[r²SCAN] MoNbS₄ [Pmmn, no. 59] (remark: doubtful: it includes the strain energy of another functional's geometry): formation energy = -1.1 eV/atom
[WC] tetrataenite (FeNi), -1.2% strain applied along the [001] axis: average DOS within approximately ±0.2 eV of the Fermi level = 0.641 states/eV per atom, mean magnitude of the group velocity on the Fermi surface = 4.430 10⁵ m/s, electron spin polarization in an energy window around E_F = -30.17 %, largest local magnetic moment (spin contribution) = 2.562 Bohr magnetons [lab value: unstrained Fe0.5Ni0.5 (alloy, Fm-3m): ordered moment = 2.54 μB (single crystal, for Fe, 300 K, disordered, neutron scattering)]